At the hybrid DFT (HSE06) level, LiAg3O2 (Pn-3m) shows a calculated bandgap energy of 0.00 eV.
At the SevenNet-0 (machine-learned potential) level, WMoO6 (P4cc) (-1% biaxial strain in the (001) plane) shows an E_strain of 0.679 meV atom⁻¹ and an average in-plane normal stress (+ tensile, − compressive) of -0.873 GPa.
At the MACE-MPA-0+D3(BJ) (machine-learned potential) level, MgZn2O3 (P3m1) (P3m1 order with 33% unlike pairs) shows a formation energy from the elements of -2.00 eV atom⁻¹.
At the B3LYP level, La2YLuO6 (Pm) (keeping the La2YScO6 lattice) shows a calculated bandgap energy of 5.01 eV.